First-principles data

1. Ru at the Cu(111)/TiN(111) coincidence interface with Ti-terminated TiN, solute in place of Cu, 1.1 Å away from the interface plane, areal density one solute per 0.66 nm², 4:3 cell matching, rotation angle 30°, TiN in-plane strains of -2.4% and -2.4%: r2SCAN (remark: not checked against measurements; an idealized interface, with no sites tried inside the TiN) segregation energy from a substitutional site in bulk Cu (negative if bound) -0.84 eV
2. the gas-phase dissociative ionization e⁻ + α-terpinene → C10H15⁺ (SMILES C[C](C)C1=CC=C(C)CC1) + H + 2 e⁻, parent molecule: 1-isopropyl-4-methyl-1,3-cyclohexadiene: ωB97M-V//ωB97X-D3(BJ) thermochemical threshold energy at 0 K 9.36 eV
3. cubic perovskite SrNbO3 in Pm-3m, r2SCAN structure: PBEsol + Boltzmann transport with a constant mean free path (remark: the same calculation in r2SCAN missed its lab check) ordinary weak-field Hall coefficient at 295 K (negative if electron-like) -3.09 ×10⁻¹⁰ m³/C
4. dissociation of adsorbed Al(C₂H₅)₂ into adsorbed Al(C₂H₅) and C₂H₅ on the Al-terminated Al₃Ti(110) surface: rev-vdW-DF2 (remark: this method puts whole depositions too far uphill) reaction energy (each species adsorbed separately) 0.03 eV
5. NH₂/NH-terminated β-Si₃N₄(0001) (6.0 and 6.0 nm⁻², respectively), recoil ejection of Si(NH2) from the surface, recoil: 22.62 eV to whole Si(NH₂), direction: outward normal, Si-N bonds to surface: 3, depth of group's Si below highest atom: 2.27 Å, cell: 1.50 nm², temperature: 0 K, one trajectory: r2SCAN molecular dynamics rise of the Si(NH2) (at 56.99 fs) 3.51 Å, rise of the Si(NH2) (at 70.96 fs) 4.03 Å, rise of the Si(NH2) (at 85.3 fs) 4.53 Å, rise of the Si(NH2) (at 98.78 fs) 5.00 Å
6. free pair of neutral cobalt and mercury atoms, lowest state identified, spin-unrestricted SCF: scalar-relativistic LDA (remark: unlike r2SCAN's) net number of unpaired spins (1.2 Å apart) 1
7. TaBe3 in R-3m, r2SCAN structure: PBEsol + Boltzmann transport with a constant relaxation time (remark: the same calculation in r2SCAN missed its lab check on Hall coefficients for a constant mean free path; the mean Hall coefficient's sign depends on the scattering that is assumed) ordinary weak-field Hall coefficient at 295 K (negative if electron-like) (field along a) 2.93 ×10⁻¹⁰ m³/C, ordinary weak-field Hall coefficient at 295 K (negative if electron-like) (field along c) -2.07 ×10⁻¹⁰ m³/C, ordinary weak-field Hall coefficient at 295 K (negative if electron-like) (averaged over directions) 1.26 ×10⁻¹⁰ m³/C
8. rhombohedral HfO₂ (111) slab model (space group R3, No. 146, 5 cation layers, no substrate), indexed on a 5.1 × 5.1 × 5.1 Å cell, with 1 × (OH⁻ added on the positive face and H⁺ added on the negative face) per 44 Å² cell, faces named by its polarization as cut: one-shot HSE06 on r2SCAN+rVV10 orbitals and geometries (remark: not checked against measurements; the film left that phase as it relaxed, and what it became depends on the search) excess energy per surface area (mean of both faces, relative to the crystal and free H2O at 0 K) 0.504 J/m², energy relative to the bulk monoclinic (P21/c) phase and free H2O at 0 K 349.6 meV per cation
9. hydroxylated α-Al₂O₃(0001) (15.3 bridging OH/nm²), surface O atom (bonded to 2 H and 2 Al; donating 3 H bonds to O, donating an H bond to S; level with the adsorbate-free surface's top heavy atom) beside reacted MeSO3H (split into CH3O3S (with no bond to the surface) and H (on O)), θ = 0.73 nm⁻²: r2SCAN+rVV10 (remark: other products may be lower) shortest bond length O-H 1.00 Å, longest bond length O-H 1.03 Å, shortest bond length O-Al 1.91 Å, longest bond length O-Al 2.07 Å, shortest hydrogen-bond length from H to its acceptor (donated to O) 1.47 Å, hydrogen-bond length from H to its acceptor (donated to S) 2.34 Å
10. otherwise H-terminated Si(110), reaction Si2H6(g) → Si2H5* + H* (dissociative adsorption; Si2H5 goes to the Ge atom and H to the Si atom) at two bonded surface atoms (bare Si and bare Ge), surface cell area 1.25 nm²: RPBE//r2SCAN+rVV10 (remark: not checked against measurements) adsorption energy before reaction (negative if bound) 0.23 eV, reaction energy (from the separated reactants to the product) -1.20 eV
11. free pair of neutral beryllium and copper atoms, lowest-energy state found, with respect to the isolated atoms: scalar-relativistic PBE0 (remark: not checked against measurements) interaction energy (0.1 Å apart) 8265.6 eV, interaction energy (0.125 Å apart) 5763.6 eV, interaction energy (0.15 Å apart) 4199.7 eV, interaction energy (0.2 Å apart) 2401.8 eV, interaction energy (0.25 Å apart) 1471.8 eV, interaction energy (0.3 Å apart) 956.7 eV
12. SiHCl3 adsorbed on bare anatase TiO2(101), coverage 0.86 per nm², reacted: split into SiHCl2 (on O and Ti) and Cl (on Ti), 1 Si-Cl bond opened: rev-vdW-DF2//r2SCAN+rVV10 (remark: not checked against measurements; other products may be lower) reactive adsorption energy from the gas (negative if exothermic) -1.46 eV
13. otherwise clean Si(001) surface in its 2×1 reconstruction under +3.0% in-plane strain, reaction SiH2Cl* → SiH2* + Cl* (decomposition of an adsorbed fragment; the group's Cl moves to a surface Si atom that is three or more bonds from its site, and its Si atom bonds to a surface Si atom that is two bonds from its site) at the two atoms of one dimer (Si-SiH2Cl and Si-Cl), surface cell area 2.51 nm²: rev-vdW-DF2//r2SCAN+rVV10 (remark: not checked against measurements; a bare dimer is flat rather than buckled in some state; on this stretched face a flat dimer may be lower) reaction energy (to the product, at the best site found) -0.70 eV
14. iridium in #225, substitutional Ti on the Ir site at the maximum of the generalized stacking fault energy (GSFE) curve for 1/6[112̄] slip on the (111) plane: PBEsol on r2SCAN geometries (remark: not checked against measurements) segregation energy (on the site nearest the fault plane, negative if bound) 0.008 eV, segregation energy (on the lowest site near the fault, negative if bound) -0.153 eV
15. gaseous NbF2: r2SCAN-D4//PBE0-D3(BJ) energy of the broken-symmetry doublet relative to the quartet 48.2 kJ/mol
16. gaseous In(allyl)Me2⁻, doublet, rearranged, anion of: (allyl)dimethylindium: ωB97X-D3(BJ) Hirshfeld charge on the In atom 0.13 e, Hirshfeld spin population on the In atom 0.72